[rev-vdW-DF2] CCHCCHCHCC on Ru(10-11): d_min(C–Ru), adsorbate C to surface Ru = 1.99 Å, longest carbon-carbon bond length in the adsorbate = 1.49 Å